Computed values

When Cl in an interstitial position in BaSn₃O₄ (space group P6̄2c, no. 190) is calculated with the study of a defect (r2SCAN, against HSE06's band edges, with one trapped carrier's self-interaction removed), the defect formation energy at mid-gap under the most favorable growth conditions is 2.80 eV and the energy to form the interstitial from its elemental reservoir at a mid-gap Fermi level is 0.33 eV.
We ran the study of a defect (r2SCAN, against HSE06's band edges) on N in an interstitial position in InSb and found that its defect formation energy at mid-gap under the most favorable growth conditions is 3.70 eV and its energy to form the interstitial from its elemental reservoir at a mid-gap Fermi level is 2.67 eV.
We ran the study of a defect (r2SCAN, against HSE06's band edges, with one trapped carrier's self-interaction removed) on interstitial Rb in Ti3W2O12 (space group Pbcn) and found that its defect formation energy at mid-gap under the most favorable growth conditions is 0.36 eV and its energy to form the interstitial from its elemental reservoir at a mid-gap Fermi level is -3.09 eV.
We ran the study of a defect (r2SCAN+rVV10, against HSE06's band edges) on Li in an interstitial position in AgMg₂GaTe₄ (space group I4̄2m, no. 121) and found that its defect formation energy at mid-gap under the most favorable growth conditions is 0.74 eV and its energy to form the interstitial from its elemental reservoir at a mid-gap Fermi level is -0.92 eV.
We ran the study of a defect (r2SCAN+rVV10, against HSE06's band edges) on Ni in an interstitial position in Ag₂SnTe₂S (space group Cmc2₁, no. 36) and found that its defect formation energy at mid-gap under the most favorable growth conditions is 1.59 eV and its energy to form the interstitial from its elemental reservoir at a mid-gap Fermi level is 0.76 eV.
When Sr-site K in Ruddlesden-Popper Sr₂TiO₄ (space group I4/mmm, no. 139) is calculated with the study of a defect (r2SCAN, against HSE06's band edges, with one trapped carrier's self-interaction removed), the defect formation energy at mid-gap under the most favorable growth conditions is 0.57 eV and the defect formation energy E_f (most stable site, EF at mid-gap, growth conditions favoring the defect) is 0.57 eV.
We ran the study of a defect (r2SCAN, against HSE06's band edges) on a vacancy on the O sublattice in K₂ZrSi₃O₉ (space group P6₃/m, no. 176) and found that its defect formation energy at mid-gap under the most favorable growth conditions is 1.12 eV.
We ran the study of a defect (r2SCAN+rVV10, against HSE06's band edges) on Mg in an interstitial position in Cu₂ZnGeTe₃S (space group Cm, no. 8) and found that its defect formation energy at mid-gap under the most favorable growth conditions is 2.30 eV and its energy to form the interstitial from its elemental reservoir at a mid-gap Fermi level is -0.08 eV.
When O-site N in LaCuW₂O₈ (space group P1̄, no. 2) is calculated with the study of a defect (r2SCAN, against HSE06's band edges, with one trapped carrier's self-interaction removed), the defect formation energy at mid-gap under the most favorable growth conditions is 2.49 eV.
When Cu on Sn's site in Mg2SnGeP4 (space group I-4) is calculated with the study of a defect (r2SCAN, against HSE06's band edges, with one trapped carrier's self-interaction removed), the defect formation energy at mid-gap under the most favorable growth conditions is 2.51 eV and the defect formation energy E_f (most stable site, EF at mid-gap, growth conditions favoring the defect) is 2.51 eV.
When interstitial C in Mg2Si (space group Fm-3m) is calculated with the study of a defect (r2SCAN, against HSE06's band edges), the defect formation energy at mid-gap under the most favorable growth conditions is 2.88 eV and the energy to form the interstitial from its elemental reservoir at a mid-gap Fermi level is 2.88 eV.
When Na in an interstitial position in In₇AlSb₈ (space group F4̄3m, no. 216) is calculated with the study of a defect (r2SCAN+rVV10, against HSE06's band edges), the defect formation energy at mid-gap under the most favorable growth conditions is 0.27 eV and the energy to form the interstitial from its elemental reservoir at a mid-gap Fermi level is -0.49 eV.
We ran the study of a defect (r2SCAN, against HSE06's band edges) on interstitial Ga in Ag2CuPSe4 (space group I-4) and found that its defect formation energy at mid-gap under the most favorable growth conditions is 2.62 eV and its energy to form the interstitial from its elemental reservoir at a mid-gap Fermi level is 0.77 eV.
When V on Al's site in CuZn2AlTe4 (space group I-42m) is calculated with the study of a defect (r2SCAN, against HSE06's band edges), the defect formation energy at mid-gap under the most favorable growth conditions is 0.73 eV.
We ran the study of a defect (r2SCAN, against HSE06's band edges) on P on Si's site in α-quartz SiO2 (space group P3221) and found that its defect formation energy at mid-gap under the most favorable growth conditions is 0.21 eV.
When Ag in an interstitial position in In₂AsP (space group P4̄m2, no. 115) is calculated with the study of a defect (r2SCAN+rVV10, against HSE06's band edges), the defect formation energy at mid-gap under the most favorable growth conditions is 1.11 eV and the energy to form the interstitial from its elemental reservoir at a mid-gap Fermi level is 1.11 eV.
When In-site Cd in wurtzite InP (space group P6₃mc, no. 186) is calculated with the study of a defect (r2SCAN, against HSE06's band edges), the defect formation energy at mid-gap under the most favorable growth conditions is 0.39 eV.
We ran the study of a defect (r2SCAN, against HSE06's band edges) on Ag on Ga's site in GaTaO4 (space group Pnc2) and found that its defect formation energy at mid-gap under the most favorable growth conditions is 2.01 eV.
When Al in an interstitial position in Hg₂Cd₂ZnSe₅ (space group I4̄m2, no. 119) is calculated with the study of a defect (r2SCAN+rVV10, against HSE06's band edges), the defect formation energy at mid-gap under the most favorable growth conditions is 0.80 eV and the energy to form the interstitial from its elemental reservoir at a mid-gap Fermi level is -1.06 eV.
We ran the study of a defect (r2SCAN, against HSE06's band edges) on Rh on Si's site in MgBeSi2P4 (space group I-4) and found that its defect formation energy at mid-gap under the most favorable growth conditions is 2.52 eV and its defect formation energy E_f (most stable site, EF at mid-gap, growth conditions favoring the defect) is 2.52 eV.
We ran the study of a defect (r2SCAN+rVV10, against HSE06's band edges, with one trapped carrier's self-interaction removed) on Cd-site Li in Mg₂CdSeS₂ (space group Cmc2₁, no. 36) and found that its defect formation energy at mid-gap under the most favorable growth conditions is 0.32 eV.
When N in an interstitial position in Zr₃SnO₈ (space group P4̄3m, no. 215) is calculated with the study of a defect (r2SCAN, against HSE06's band edges), the defect formation energy at mid-gap under the most favorable growth conditions is 5.62 eV and the energy to form the interstitial from its elemental reservoir at a mid-gap Fermi level is 4.59 eV.
When Bi-site Ge in Bi₂OSe₂ (space group P4/nmm, no. 129) is calculated with the study of a defect (r2SCAN+rVV10, against HSE06's band edges, with one trapped carrier's self-interaction removed), the defect formation energy at mid-gap under the most favorable growth conditions is 1.45 eV.
When an O interstitial in TiSn₇O₁₆ (space group Immm, no. 71) is calculated with the study of a defect (r2SCAN, against HSE06's band edges), the defect formation energy at mid-gap under the most favorable growth conditions is 3.22 eV and the energy to form the interstitial from its elemental reservoir at a mid-gap Fermi level is 2.12 eV.